Ca7As3O2 in I4/mmm | PBEsol (remark: without LO-TO splitting) | highest optical phonon frequency at Γ 397 cm-1
Ta2Ti3 in C2/m | MACE-MPA-0 (machine-learned potential) (remark: doubtful: it relaxed to a cell whose proportions differ from the given one's by over 8%; without LO-TO splitting) | highest optical phonon frequency at Γ 189 cm-1
MnAu3Cd in P21/m | PBEsol (remark: without LO-TO splitting) | highest optical phonon frequency at Γ 177 cm-1
PdAu4 in Immm | PET-OMAD-S (machine-learned potential) (remark: without LO-TO splitting) | highest optical phonon frequency at Γ 167 cm-1
In8N7Sb in P-4m2 | PET-OMAD-S (machine-learned potential) (remark: without LO-TO splitting) | highest optical phonon frequency at Γ 535 cm-1
Zn4CdS3Se2 in R3m | PET-MAD-S 1.6 (machine-learned potential) (remark: without LO-TO splitting) | highest optical phonon frequency at Γ 286 cm-1
Ir7Ni in Fm-3m | PBEsol (remark: without LO-TO splitting) | highest optical phonon frequency at Γ 219 cm-1
RhPd2Pt2 in C2/m | MACE-MPA-0 (machine-learned potential) (remark: without LO-TO splitting) | highest optical phonon frequency at Γ 189 cm-1
CsCl-type IrAl | MACE-MPA-0 (machine-learned potential) (remark: without LO-TO splitting) | highest optical phonon frequency at Γ 256 cm-1
Hf2Zn3Al3 in Pmmm | PET-MAD-S 1.6 (machine-learned potential) (remark: without LO-TO splitting) | highest optical phonon frequency at Γ 336 cm-1
Ir4CuAl3 in Pmmm | PBEsol (remark: without LO-TO splitting) | highest optical phonon frequency at Γ 369 cm-1
Co2Pd2Pt in I4mm | PET-OMat-S (machine-learned potential) (remark: without LO-TO splitting) | highest optical phonon frequency at Γ 233 cm-1
Cs2Sn2STe2 in C2/m | MACE-MPA-0+D3(BJ) (machine-learned potential) (remark: without LO-TO splitting) | highest optical phonon frequency at Γ 232 cm-1
Zr4MoN4 in I4/m | PET-OMAD-S (machine-learned potential) (remark: without LO-TO splitting) | highest optical phonon frequency at Γ 583 cm-1
Mg5Cd3 in Cmmm | MACE-MPA-0 (machine-learned potential) (remark: without LO-TO splitting) | highest optical phonon frequency at Γ 217 cm-1
Ba2TlO3F in P4/nmm | SevenNet-l3i5 (machine-learned potential) (remark: without LO-TO splitting) | highest optical phonon frequency at Γ 479 cm-1
Na2HgBr4 in Cmmm | PBEsol (remark: without LO-TO splitting) | highest optical phonon frequency at Γ 197 cm-1
SbPOCl8 in Pnma | HSE06+D3(BJ) (remark: without LO-TO splitting) | highest optical phonon frequency at Γ 1178 cm-1
InSeS in C2/m | LDA (remark: without LO-TO splitting) | highest optical phonon frequency at Γ 321 cm-1
Ba2RuHgO6 in Fm-3m | PBEsol (remark: without LO-TO splitting) | highest optical phonon frequency at Γ 731 cm-1
MoVGaC in P-3m1 | PET-OMat-S (machine-learned potential) (remark: without LO-TO splitting) | highest optical phonon frequency at Γ 664 cm-1
TlAlF6 in R-3 | PBEsol (remark: without LO-TO splitting) | highest optical phonon frequency at Γ 595 cm-1
Co4CP in Fddd | PET-OMat-S (machine-learned potential) (remark: without LO-TO splitting) | highest optical phonon frequency at Γ 726 cm-1
Al2TeS in P4/mmm | PBEsol (remark: without LO-TO splitting) | highest optical phonon frequency at Γ 292 cm-1